α-quartz SiO2(0001) with 9.7 geminal silanols per nm², after replacing 9.7 OH per nm² by F, 1.44 nm² cell by HSE06//r²SCAN+rVV10 => vacuum level shift relative to the unmodified surface, referenced to the electrostatic potential deep in the slab 0.98 eV
hydroxylated rutile SnO2(110), with 4.7 terminal OH and 4.7 bridging OH per nm², after replacing 7.0 OH per nm² by F, lateral cell area of 1.29 nm² by r²SCAN+rVV10 (remark: sensitive to the slab's thickness) => vacuum level shift relative to the unmodified surface, referenced to the electrostatic potential deep in the slab 1.77 eV
hydroxylated α-Al2O3(0001) with 15.3 × 10¹⁴ bridging OH cm⁻², after replacing 5.1 × 10¹⁴ OH cm⁻² by Br, lateral cell area of 1.37 nm² by r²SCAN+rVV10 (remark: a rebuilt layer, which a real surface needn't reach) => vacuum level shift relative to the unmodified surface, referenced to the electrostatic potential deep in the slab 3.77 eV
hydroxylated anatase TiO2 (001) slab, 4.7 terminal OH per nm², 3.1 OH per nm² replaced by Br, lateral cell area of 1.28 nm² by RPBE//r²SCAN+rVV10 => vacuum level shift relative to the unmodified surface, referenced to the electrostatic potential deep in the slab 0.59 eV
AlN(10-10), with one OH on each top Al and one H on each top N, after adsorbing 4.3 HF per nm², lateral cell area of 0.93 nm² by r²SCAN+rVV10 (remark: a rebuilt layer, which a real surface needn't reach; the starting surface has a lower form) => vacuum level shift relative to the unmodified surface, referenced to the electrostatic potential deep in the slab -1.26 eV
initially bare Ge(100), with buckled dimers (p(2×2)), after adsorbing 4.7 HF per nm², 1.28 nm² cell by rev-vdW-DF2//r²SCAN+rVV10 (remark: a rebuilt layer, which a real surface needn't reach; r2SCAN+rVV10 missed its lab check on level shifts) => vacuum level shift relative to the unmodified surface, referenced to the electrostatic potential deep in the slab 0.60 eV
originally adsorbate-free amorphous InGaZnO4 following oxygen-to-bromine exchange (1.7 O removed per nm², 2 Br added per O removed), lateral cell area of 1.16 nm² by r²SCAN+rVV10 (remark: one patch of a glass that a learned potential made) => vacuum level shift relative to the unmodified surface, referenced to the electrostatic potential deep in the slab 0.26 eV
initially bare Si(100), with buckled dimers (p(2×2)), after adsorbing 13.5 Br per nm², 1.18 nm² cell by rev-vdW-DF2//r²SCAN+rVV10 (remark: a rebuilt layer, which a real surface needn't reach; r2SCAN+rVV10 missed its lab check on level shifts) => vacuum level shift relative to the unmodified surface, referenced to the electrostatic potential deep in the slab 0.57 eV
Si3N4(10-10) (β phase, clean starting surface, 4.5 replacements nm⁻², each 2 N by 3 O), lateral cell area of 1.32 nm² by r²SCAN+rVV10 (remark: a rebuilt layer, which a real surface needn't reach; the slab may be too thin) => vacuum level shift relative to the unmodified surface, referenced to the electrostatic potential deep in the slab -0.83 eV
clean C(100)-(2×1) surface of diamond, with symmetric dimers, after uptake of 11.9 H atoms/nm², lateral cell area of 1.01 nm² by HSE06//r²SCAN+rVV10 (remark: r2SCAN+rVV10 missed its lab check on level shifts; r2SCAN+rVV10's magnetism here may be an artefact) => vacuum level shift relative to the unmodified surface, referenced to the electrostatic potential deep in the slab -2.10 eV
initially bare bixbyite Y2O3(111), after adsorbing 3.1 HCl per nm², 1.94 nm² cell by rev-vdW-DF2//r²SCAN+rVV10 (remark: a rebuilt layer, which a real surface needn't reach) => vacuum level shift relative to the unmodified surface, referenced to the electrostatic potential deep in the slab 0.15 eV
hydroxylated monoclinic HfO2(-111) with 2.3 terminal and 2.3 bridging OH per nm², after adsorption of 6.1 HF per nm², lateral cell area of 1.31 nm² by r²SCAN+rVV10 (remark: a rebuilt layer, which a real surface needn't reach) => vacuum level shift relative to the unmodified surface, referenced to the electrostatic potential deep in the slab 0.19 eV
rearranged form of fluorinated β-Ga2O3(010), with terminal F and bridging F, after replacing 0.7 O per nm² by 2 F each, lateral cell area of 1.37 nm² by r²SCAN+rVV10 => vacuum level shift relative to the unmodified surface, referenced to the electrostatic potential deep in the slab -0.04 eV
initially bare Si0.5Ge0.5(100), with buckled dimers (p(2×2)), after adsorbing 3.3 F per nm², lateral cell area of 1.23 nm² by HSE06//r²SCAN+rVV10 (remark: one random arrangement of the alloy; r2SCAN+rVV10 missed its lab check on level shifts) => vacuum level shift relative to the unmodified surface, referenced to the electrostatic potential deep in the slab 0.76 eV
initially bare wurtzite ZnO(10-10), after adsorbing 3.0 HF per nm², 1.34 nm² cell by rev-vdW-DF2//r²SCAN+rVV10 => vacuum level shift relative to the unmodified surface, referenced to the electrostatic potential deep in the slab 1.08 eV
pristine MgO(100) after adsorption of 8.5 HBr/nm², lateral cell area of 1.41 nm² by rev-vdW-DF2//r²SCAN+rVV10 (remark: a rebuilt layer, which a real surface needn't reach) => vacuum level shift relative to the unmodified surface, referenced to the electrostatic potential deep in the slab 2.22 eV
hydroxylated monoclinic ZrO2(-111), with 4.5 bridging OH per nm², after replacing 0.8 OH per nm² by Cl, 1.33 nm² cell by RPBE//r²SCAN+rVV10 => vacuum level shift relative to the unmodified surface, referenced to the electrostatic potential deep in the slab 0.31 eV
α-MoO3(010) (initially bare) after replacement of 0.8 O/nm² with 2 F per O, lateral cell area of 1.29 nm² by r²SCAN+rVV10 (remark: the slab may be too thin) => vacuum level shift relative to the unmodified surface, referenced to the electrostatic potential deep in the slab -0.05 eV
a rearranged form of amorphous Ta2O5 with OH, after adsorbing 6.3 HF per nm², 1.27 nm² cell by rev-vdW-DF2//r²SCAN+rVV10 (remark: a rebuilt layer, which a real surface needn't reach; one patch of a glass that a learned potential made) => vacuum level shift relative to the unmodified surface, referenced to the electrostatic potential deep in the slab 1.07 eV
initially bare bixbyite In2O3(111), after replacing 0.6 O per nm² by 2 Cl each, 1.78 nm² cell by rev-vdW-DF2//r²SCAN+rVV10 => vacuum level shift relative to the unmodified surface, referenced to the electrostatic potential deep in the slab 0.21 eV